rev-vdW-DF2 run on surface-bound SiCl on the (100) facet of rhodium, 1.16 nm² cell (remark: at best metastable in rev-vdW-DF2; a forced packing, past saturation) finished: average formation energy per adsorbate at a coverage of 11.2 nm⁻², relative to gas-phase SiH4, HCl and H2 = -2.77 eV
rev-vdW-DF2 run on an adlayer of Al(CH3) on Al-terminated Ni2Al3(10-11), 1.21 nm² cell (remark: not checked against measurements; at best metastable in rev-vdW-DF2; a forced packing, past saturation) finished: ΔEf per adsorbate at 11.6 nm^-2 vs. Al(s), CH4(g), H2(g), mean = 0.70 eV
r²SCAN+rVV10//rev-vdW-DF2 run on Al/Cu-terminated θ-CuAl2(101) slab with adsorbed C2H5, 1.41 nm² cell (remark: not checked against measurements; the surface itself rearranges; at best metastable in rev-vdW-DF2; may be far too high, as forms that rebuild the surface were set aside) finished: mean formation energy per adsorbate at 9.2 per nm², against CH4(g) and H2(g) = 1.80 eV, mean formation energy per adsorbate at 9.9 per nm², against CH4(g) and H2(g) = 1.99 eV
rev-vdW-DF2 run on an adlayer of NH2 on Ir(100), 1.19 nm² cell finished: mean formation energy per adsorbate at 10.1 per nm², against NH3(g) and H2(g) = -0.48 eV, mean formation energy per adsorbate at 11.8 per nm², against NH3(g) and H2(g) = -0.32 eV, mean formation energy per adsorbate at 13.4 per nm², against NH3(g) and H2(g) = -0.20 eV
r²SCAN+rVV10//rev-vdW-DF2 run on an adlayer of atomic N on Al/Cu-terminated η2-CuAl(001) (axes b < c < a), 1.23 nm² cell (remark: not checked against measurements; the surface itself rearranges; at best metastable in rev-vdW-DF2) finished: mean energy of formation per adsorbate from N2(g) at 11.4 per nm² = -0.66 eV, mean energy of formation per adsorbate from N2(g) at 12.2 per nm² = -0.52 eV
r²SCAN+rVV10//rev-vdW-DF2 run on adlayer of NiCp on Al-terminated NiAl(100), 1.49 nm² cell (remark: not checked against measurements) finished: ΔEf per adsorbate at 4.7 nm^-2 vs. Ni(s), CH4(g), H2(g), mean = 5.36 eV
optB88-vdW//rev-vdW-DF2 run on acac adlayer/RuAl(110) (Al/Ru termination), 1.77 nm² cell, acac: acetylacetonate (remark: not checked against measurements) finished: average formation energy per adsorbate at a coverage of 0.6 nm⁻², relative to gas-phase CH4, H2O and H2 = 3.26 eV, average formation energy per adsorbate at a coverage of 1.1 nm⁻², relative to gas-phase CH4, H2O and H2 = 3.18 eV, average formation energy per adsorbate at a coverage of 1.7 nm⁻², relative to gas-phase CH4, H2O and H2 = 3.28 eV, average formation energy per adsorbate at a coverage of 2.3 nm⁻², relative to gas-phase CH4, H2O and H2 = 3.35 eV, average formation energy per adsorbate at a coverage of 2.8 nm⁻², relative to gas-phase CH4, H2O and H2 = 3.43 eV, average formation energy per adsorbate at a coverage of 3.4 nm⁻², relative to gas-phase CH4, H2O and H2 = 3.80 eV